CaAuSCl (space group Cmme) was studied in r²SCAN+rVV10, where its computed minimum vertical gap between the valence and conduction bands equals 1.26 eV.
LiIr2B (space group #225) was studied in PBE, where its smallest principal value of the plasma frequency tensor equals 9.19 eV, its plasma frequency maximized over polarization directions equals 9.19 eV, its rms electron velocity at the Fermi level equals 7.63 10⁵ m/s, its ρλ product equals 4.9 10⁻¹⁶ Ω m², its (ρλ)_min (best transport axis) equals 4.9 10⁻¹⁶ Ω m² and its worst-axis ρλ product equals 4.9 10⁻¹⁶ Ω m².
MgTiO(PO4)F (space group #19) was studied in HSE06, where its computed minimum vertical gap between the valence and conduction bands equals 4.60 eV.
Within PBEsol, La3BN (space group #63) is found to have a magnetic moment per atom of 0.0 μB per atom.
Rb2AgPdCl5 (space group P4/mmm) was studied in LDA, where its E_f equals -1.3 eV per atom.
NaCu3TiSe4 (space group #215) was studied in HSE06, where its magnetic moment per atom equals 0.0 μB per atom.
SrZnBr4 (space group #121) was studied in r²SCAN+rVV10, where its magnetic moment per atom equals 0.0 μB per atom.
Within mBJ, LiScIrAs (space group #216) is found to have a mBJ-calculated energy gap Eg of 0.22 eV.